At the PBEsol level, polar orthorhombic (Pca21) ZrO2 with Ce on 6.25% of the cation sites ((001) film at +2% biaxial strain, one quasi-random Zr30Ce2O64 cell, lowest unconstrained path found for polarization reversal in 32 formula units) (remark: not checked against measurements; the path passes a structure below both polar states) shows a barrier height for polarization switching of 14.4 meV per formula unit. According to PBEsol, wz-GaN with a cation-site In concentration of 8.33% ((0001) film, +3% biaxial strain, Ga44In4N48 SQS cell, homogeneous polarization switching via the h-BN-like structure) (remark: not checked against measurements) has a barrier height for polarization switching of 407.5 meV per formula unit, a total energy change on polarization reversal with the dopant configuration frozen of 0.0 meV per formula unit and a P_s along c (ΔP/2) of 120.4 μC/cm². At the PBEsol level, the polar Pca2₁ phase of ZrO2 with 6.25 cat.% In and compensating vacancies on 1.56% of O sites (film orientation (001), biaxial strain 0%, one Zr30In2O63 SQS, switching path: uniform, via tetragonal) (remark: not checked against measurements) shows a barrier height for polarization switching of 32.0 meV per formula unit, a total energy change on polarization reversal with the dopant configuration frozen of 1.2 meV per formula unit and a P_s along c (ΔP/2) of 50.2 μC/cm². At the r2SCAN+rVV10 level, wurtzite AlN co-doped with Li (8.33% of cation sites) and Ta (8.33% of cation sites) (no applied stress, one quasirandom Al40Li4Ta4N48 supercell, lowest-energy route found for polarity inversion of 48 f.u., path unconstrained) (remark: not checked against measurements) shows a barrier height for polarization switching of 57.8 meV per formula unit. According to r2SCAN+rVV10, wurtzite AlN with Ca on 8.33% of the cation sites and Sn on 8.33% of the cation sites (stress-free, one quasi-random Al40Ca4Sn4N48 cell, uniform polarization reversal through the layered hexagonal structure) (remark: not checked against measurements) has a barrier height for polarization switching of 241.9 meV per formula unit, a total energy change on polarization reversal with the dopant configuration frozen of 6.4 meV per formula unit and a P_s along c (ΔP/2) of 127.1 μC/cm². At the PBEsol level, polar orthorhombic (Pca21) ZrO2 ((011) film at +2% biaxial strain, uniform polarization reversal through the tetragonal structure) (remark: not checked against measurements) shows a barrier height for polarization switching of 45.4 meV per formula unit and a P_s along c (ΔP/2) of 48.8 μC/cm². At the r2SCAN+rVV10 level, ZrO2 in the polar orthorhombic (Pca2₁) phase with anion-site N (3.12%) and compensating vacancies on 1.56% of the O sites ((111) orientation, -2% equibiaxial strain, Zr32O61N2 simulation cell, homogeneous P reversal via Pbcm, O traversing the metal-ion planes) (remark: not checked against measurements) shows a barrier height for polarization switching of 134.1 meV per formula unit, a total energy change on polarization reversal with the dopant configuration frozen of 19.0 meV per formula unit, a P_s along c (ΔP/2) of 66.8 μC/cm² and an out-of-plane spontaneous polarization of 39.9 μC/cm². At the r2SCAN+rVV10 level, wurtzite GaN co-doped with Sr (25% of cation sites) and Hf (25% of cation sites) (no applied stress, one quasirandom Ga24Sr12Hf12N48 supercell, lowest-energy route found for polarity inversion of 48 f.u., path unconstrained) (remark: not checked against measurements; the saddle is unconfirmed) shows a barrier height for polarization switching of 37.4 meV per formula unit. At the r2SCAN level, Y,W-codoped polar orthorhombic Hf0.5Zr0.5O2 (Pca2₁) with 12.5% Y and 6.25% W on the cation sites (no applied stress, one quasirandom Hf13Zr13Y4W2O64 supercell, lowest-energy route found for polarity inversion of 32 f.u., path unconstrained) (remark: not checked against measurements) shows a barrier height for polarization switching of 13.3 meV per formula unit. According to LDA, wurtzite GaN with Mg on 16.7% of the cation sites and Zr on 16.7% of the cation sites ((0001) film at 0% biaxial strain, one quasi-random Ga32Mg8Zr8N48 cell, uniform polarization reversal through the layered hexagonal structure) (remark: not checked against measurements) has a barrier height for polarization switching of 326.1 meV per formula unit, a total energy change on polarization reversal with the dopant configuration frozen of -1.8 meV per formula unit and a P_s along c (ΔP/2) of 120.6 μC/cm². At the r2SCAN+rVV10 level, the polar Pca2₁ phase of Hf0.75Zr0.25O2 with 3.12 cat.% Ba and compensating vacancies on 1.56% of O sites (no applied stress, one quasirandom Hf23Zr8BaO63 supercell, lowest-energy route found for polarity inversion of 32 f.u., path unconstrained) (remark: not checked against measurements; may be too low) shows a barrier height for polarization switching of 51.4 meV per formula unit. According to LDA, the polar Pca2₁ phase of HfO2 with 3.12 cat.% Be and compensating vacancies on 1.56% of O sites ((001) thin film, 0% epitaxial strain, one Hf31BeO63 SQS supercell, lowest unconstrained path found for ferroelectric switching of 32 f.u.) (remark: not checked against measurements) has a barrier height for polarization switching of 44.4 meV per formula unit. At the HSE06 on r2SCAN+rVV10 geometries level, wurtzite AlN co-doped with Ca (8.33% of cation sites) and Ti (8.33% of cation sites) ((0001) film, 0% biaxial strain, Al40Ca4Ti4N48 SQS cell, homogeneous polarization switching via the h-BN-like structure) (remark: not checked against measurements) shows a barrier height for polarization switching of 364.1 meV per formula unit. According to LDA, Sr,Mo-codoped polar orthorhombic ZrO2 (Pca2₁) with 3.12% Sr and 3.12% Mo on the cation sites (zero external stress, one special quasi-random Zr30SrMoO64 cell, domain-wall-free switching with interchange of the spacer and polar layers) (remark: not checked against measurements) has a barrier height for polarization switching of 27.8 meV per formula unit, a total energy change on polarization reversal with the dopant configuration frozen of 0.3 meV per formula unit and a P_s along c (ΔP/2) of 55.6 μC/cm². According to PBEsol, the polar Pca2₁ phase of Hf0.5Zr0.5O2 with 3.12 cat.% Be and compensating vacancies on 1.56% of O sites (film orientation (111), biaxial strain -2%, one Zr16Hf15BeO63 SQS, switching path: uniform, via tetragonal) (remark: not checked against measurements; the tetragonal structure is distorted) has a barrier height for polarization switching of 34.1 meV per formula unit, a total energy change on polarization reversal with the dopant configuration frozen of 17.2 meV per formula unit and a P_s along c (ΔP/2) of 46.3 μC/cm². According to r2SCAN, polar orthorhombic (Pca21) HfO2 with Al on 12.5% of the cation sites and compensating vacancies on 3.12% of the O sites ((111) film at -2% biaxial strain, one quasi-random Hf28Al4O62 cell, uniform polarization reversal with oxygen crossing the cation planes, through Pbcm) (remark: not checked against measurements; a more distorted form of the stress-free polar phase is lower) has a barrier height for polarization switching of 169.6 meV per formula unit, a total energy change on polarization reversal with the dopant configuration frozen of 2.5 meV per formula unit and a P_s along c (ΔP/2) of 84.3 μC/cm². According to HSE06 on r2SCAN+rVV10 geometries, polar orthorhombic (Pca21) HfO2 with Al on 6.25% of the cation sites and Ta on 6.25% of the cation sites ((001) film at 0% biaxial strain, one quasi-random Hf28Al2Ta2O64 cell, uniform polarization reversal with the polar and spacer layers swapping roles) (remark: not checked against measurements) has a barrier height for polarization switching of 35.4 meV per formula unit. According to PBEsol, polar orthorhombic (Pca21) ZrO2 with La on 6.25% of the cation sites and Cl on 3.12% of the anion sites (stress-free, one quasi-random Zr30La2O62Cl2 cell, uniform polarization reversal with oxygen crossing the cation planes, through Pbcm) (remark: not checked against measurements) has a barrier height for polarization switching of 107.4 meV per formula unit, a total energy change on polarization reversal with the dopant configuration frozen of 24.2 meV per formula unit and a P_s along c (ΔP/2) of 61.8 μC/cm². At the r2SCAN level, the polar Pca2₁ phase of HfO2 with 12.5 cat.% Y and compensating vacancies on 3.12% of O sites ((001) thin film, 0% epitaxial strain, one Hf28Y4O62 SQS supercell, lowest unconstrained path found for ferroelectric switching of 32 f.u.) (remark: not checked against measurements; its saddle is one of uniform reversal) shows a barrier height for polarization switching of 37.8 meV per formula unit. At the PBEsol level, wurtzite Al0.75Sc0.25N co-doped with Ca (2.08% of cation sites) and Si (2.08% of cation sites) (stress-free, single Al34Sc12SiCaN48 special quasirandom structure, collective polarization reversal through the hexagonal-BN-like intermediate) (remark: not checked against measurements) shows a barrier height for polarization switching of 97.2 meV per formula unit, a total energy change on polarization reversal with the dopant configuration frozen of 10.5 meV per formula unit and a P_s along c (ΔP/2) of 116.0 μC/cm². According to r2SCAN+rVV10, the polar Pca2₁ phase of Hf0.5Zr0.5O2 with 6.25 cat.% Er and compensating vacancies on 1.56% of O sites ((001) thin film, +2% epitaxial strain, one Hf15Zr15Er2O63 SQS supercell, lowest unconstrained path found for ferroelectric switching of 32 f.u.) (remark: not checked against measurements; the path passes a structure below both polar states; may be too low; its saddle is one of uniform reversal) has a barrier height for polarization switching of 12.3 meV per formula unit. At the PBEsol level, polar orthorhombic (Pca21) ZrO2 with La on 12.5% of the cation sites and W on 6.25% of the cation sites (stress-free, one quasi-random Zr26La4W2O64 cell, uniform polarization reversal through the tetragonal structure) (remark: not checked against measurements; probably an upper bound; the tetragonal structure is distorted) shows a barrier height for polarization switching of 8.4 meV per formula unit. At the HSE06 on r2SCAN+rVV10 geometries level, wurtzite GaN co-doped with Sr (12.5% of cation sites) and Ge (12.5% of cation sites) (no applied stress, one quasirandom Ga36Sr6Ge6N48 supercell, lowest-energy route found for polarity inversion of 48 f.u., path unconstrained) (remark: not checked against measurements) shows a barrier height for polarization switching of 87.2 meV per formula unit. According to LDA, wurtzite GaN co-doped with Ca (8.33% of cation sites) and Nb (4.17% of cation sites) (no applied stress, one quasirandom Ga42Ca4Nb2N48 supercell, lowest-energy route found for polarity inversion of 48 f.u., path unconstrained) (remark: not checked against measurements) has a barrier height for polarization switching of 97.4 meV per formula unit. At the LDA level, polar orthorhombic (Pca21) ZrO2 with La on 6.25% of the cation sites and compensating vacancies on 1.56% of the O sites ((111) film at -1% biaxial strain, one quasi-random Zr30La2O63 cell, uniform polarization reversal with oxygen crossing the cation planes, through Pbcm) (remark: not checked against measurements) shows a barrier height for polarization switching of 119.9 meV per formula unit, a total energy change on polarization reversal with the dopant configuration frozen of 7.0 meV per formula unit and a P_s along c (ΔP/2) of 64.7 μC/cm². At the HSE06 on r2SCAN+rVV10 geometries level, Ba,Nb-codoped polar orthorhombic HfO2 (Pca2₁) with 6.25% Ba and 12.5% Nb on the cation sites (zero external stress, one special quasi-random Hf26Nb4Ba2O64 cell, domain-wall-free switching with interchange of the spacer and polar layers) (remark: not checked against measurements; may be too low, as this method's own top may lie elsewhere) shows a barrier height for polarization switching of 5.9 meV per formula unit. According to LDA, wurtzite AlN co-doped with Ga (4.17% of cation sites) and Gd (4.17% of cation sites) (stress-free, single Al44Ga2Gd2N48 special quasirandom structure, collective polarization reversal through the hexagonal-BN-like intermediate) (remark: not checked against measurements) has a barrier height for polarization switching of 209.8 meV per formula unit and a total energy change on polarization reversal with the dopant configuration frozen of 0.9 meV per formula unit. At the LDA level, wurtzite GaN co-doped with Zn (16.7% of cation sites) and Si (16.7% of cation sites) ((0001) film, 0% biaxial strain, Ga32Zn8Si8N48 SQS cell, homogeneous polarization switching via the h-BN-like structure) (remark: not checked against measurements) shows a barrier height for polarization switching of 557.5 meV per formula unit, a total energy change on polarization reversal with the dopant configuration frozen of 1.8 meV per formula unit and a P_s along c (ΔP/2) of 139.7 μC/cm². At the PBEsol level, wurtzite AlN co-doped with Ca (8.33% of cation sites) and Zr (8.33% of cation sites) ((0001) film, +1% biaxial strain, Al40Ca4Zr4N48 SQS cell, homogeneous polarization switching via the h-BN-like structure) (remark: not checked against measurements) shows a barrier height for polarization switching of 256.0 meV per formula unit, a total energy change on polarization reversal with the dopant configuration frozen of 12.5 meV per formula unit and a P_s along c (ΔP/2) of 115.2 μC/cm².